Computed values

Within r2SCAN, CoP$_2$Pa$_2$ (P6$_3$/mmc, hexagonal) is found to have a computed VBM–CBM gap of 0.00 eV.